Formula; Symmetry; Case; Theory; Result
Gd3AlO6; P-1; (1-10) surface; r²SCAN; surface energy per unit area 0.9 J m⁻²
Mg₂SnSiN₄; I4̄; -; HSE06 with spin-orbit coupling, on the junction's k-mesh; theoretical bandgap of the junction crystal including SOC 3.42 eV
Ca3Al2P4; C2/c; -; GW (G₀W₀@r2SCAN); theoretical E_gap 2.4 eV
stannite Cu₂ZnSiTe₄; I4̄2m; -; AMSET (on r2SCAN's bands); "electron drift mobility in the photodiode 551.6 cm²/Vs; μ_p in the photodiode 258.1 cm²/Vs"